## ordered InP0.25As0.75 (space group Pmm2)
r2SCAN results
vt (polycrystal): 2.386 km/s
Debye temperature from elastic constants: 261.6 K

## Al2AsSb (space group P-4m2)
PBEsol results
vt (polycrystal): 2.890 km/s
Debye temperature from elastic constants: 323.7 K